Calculated properties

| formula | space group | case | method | result |
|---|---|---|---|---|
| AlNbRu2 | Fm-3m | - | PBEsol+DMFT | maximum long-time d-shell magnetic moment in the paramagnetic phase 0.054 μ_B; largest equal-time local magnetic moment of any d shell 1.650 μ_B |
| CoInO4 | P21/c | - | PBEsol+DMFT | maximum long-time d-shell magnetic moment in the paramagnetic phase 1.785 μ_B; largest equal-time local magnetic moment of any d shell 2.218 μ_B |
| MoP | Fm-3m | - | PBEsol+DMFT | maximum long-time d-shell magnetic moment in the paramagnetic phase 0.344 μ_B; largest equal-time local magnetic moment of any d shell 1.825 μ_B; quasiparticle mass enhancement 1.259 |
| Mo3N4Zr3 | R32 | - | PBEsol+DMFT | maximum long-time d-shell magnetic moment in the paramagnetic phase 0.106 μ_B; largest equal-time local magnetic moment of any d shell 1.732 μ_B; quasiparticle mass enhancement 1.078 |
| PtS2Se4V2 | P3m1 | - | PBEsol+DMFT | maximum long-time d-shell magnetic moment in the paramagnetic phase 1.081 μ_B; largest equal-time local magnetic moment of any d shell 2.033 μ_B; quasiparticle mass enhancement 1.898 |
| VNi | P4/mmm | - | PBEsol+DMFT | maximum long-time d-shell magnetic moment in the paramagnetic phase 0.264 μ_B; largest equal-time local magnetic moment of any d shell 1.907 μ_B; quasiparticle mass enhancement 1.394 |
| Rh5Ti | Cmmm | - | PBEsol+DMFT | maximum long-time d-shell magnetic moment in the paramagnetic phase 0.118 μ_B; largest equal-time local magnetic moment of any d shell 1.545 μ_B; quasiparticle mass enhancement 1.190 |
| MoAl2 | Pmmn | - | PBEsol+DMFT | maximum long-time d-shell magnetic moment in the paramagnetic phase 0.000 μ_B; largest equal-time local magnetic moment of any d shell 1.744 μ_B; quasiparticle mass enhancement 1.062 |
| ordered Ta3Mo0.5W1.5 | Amm2 | - | PBEsol+DMFT | maximum long-time d-shell magnetic moment in the paramagnetic phase 0.089 μ_B; largest equal-time local magnetic moment of any d shell 1.718 μ_B; quasiparticle mass enhancement 1.013 |
| Pt6TaV | Cmmm | - | PBEsol+DMFT | maximum long-time d-shell magnetic moment in the paramagnetic phase 0.698 μ_B; largest equal-time local magnetic moment of any d shell 2.002 μ_B; quasiparticle mass enhancement 1.342 |
| ilmenite LiNbO3 | - | +1% biaxial strain in the (0001) plane | PBEsol+DMFT | maximum long-time d-shell magnetic moment in the paramagnetic phase 0.000 μ_B; largest equal-time local magnetic moment of any d shell 1.365 μ_B |
| AgPtRuTi | Pmmm | - | PBEsol+DMFT | maximum long-time d-shell magnetic moment in the paramagnetic phase 0.255 μ_B; largest equal-time local magnetic moment of any d shell 1.574 μ_B; quasiparticle mass enhancement 1.207 |
| AlNiP | F-43m | - | PBEsol+DMFT | maximum long-time d-shell magnetic moment in the paramagnetic phase 0.000 μ_B; largest equal-time local magnetic moment of any d shell 0.938 μ_B; quasiparticle mass enhancement 1.075 |
| Co4Ge2Ni3 | P-3m1 | - | PBEsol+DMFT | maximum long-time d-shell magnetic moment in the paramagnetic phase 0.733 μ_B; largest equal-time local magnetic moment of any d shell 1.536 μ_B; quasiparticle mass enhancement 2.107 |
| ZrRuAg2 | I4/mmm | - | PBEsol+DMFT | maximum long-time d-shell magnetic moment in the paramagnetic phase 0.112 μ_B; largest equal-time local magnetic moment of any d shell 1.456 μ_B; quasiparticle mass enhancement 1.114 |
| Cl5FKNa2Pd | Cm | - | PBEsol+DMFT | maximum long-time d-shell magnetic moment in the paramagnetic phase 0.585 μ_B; largest equal-time local magnetic moment of any d shell 1.151 μ_B |
| Ti6InBi | Pm-3 | - | PBEsol+DMFT | maximum long-time d-shell magnetic moment in the paramagnetic phase 0.354 μ_B; largest equal-time local magnetic moment of any d shell 1.706 μ_B; quasiparticle mass enhancement 1.385 |
| CaPdSn | P4/nmm | on the lattice of CaNiSn | PBEsol+DMFT | maximum long-time d-shell magnetic moment in the paramagnetic phase 0.010 μ_B; largest equal-time local magnetic moment of any d shell 0.641 μ_B; quasiparticle mass enhancement 1.007 |
| CsCl-type AlRh | - | -2% uniaxial strain along [110] | PBEsol+DMFT | maximum long-time d-shell magnetic moment in the paramagnetic phase 0.000 μ_B; largest equal-time local magnetic moment of any d shell 1.119 μ_B; quasiparticle mass enhancement 1.072 |
| Rb2Ag2TiSe4 | C222 | - | PBEsol+DMFT | maximum long-time d-shell magnetic moment in the paramagnetic phase 0.000 μ_B; largest equal-time local magnetic moment of any d shell 1.513 μ_B |
| CN5V2Zr4 | P3m1 | - | PBEsol+DMFT | maximum long-time d-shell magnetic moment in the paramagnetic phase 0.336 μ_B; largest equal-time local magnetic moment of any d shell 1.766 μ_B; quasiparticle mass enhancement 1.214 |
| SrPdAs | I41md | - | PBEsol+DMFT | maximum long-time d-shell magnetic moment in the paramagnetic phase 0.021 μ_B; largest equal-time local magnetic moment of any d shell 0.645 μ_B; quasiparticle mass enhancement 1.016 |
| NbSiZr | Ima2 | on the lattice of ZrWSi | PBEsol+DMFT | maximum long-time d-shell magnetic moment in the paramagnetic phase 0.099 μ_B; largest equal-time local magnetic moment of any d shell 1.739 μ_B; quasiparticle mass enhancement 1.059 |
| Co2MgSc3 | P4/mmm | - | PBEsol+DMFT | maximum long-time d-shell magnetic moment in the paramagnetic phase 0.355 μ_B; largest equal-time local magnetic moment of any d shell 1.451 μ_B; quasiparticle mass enhancement 1.522 |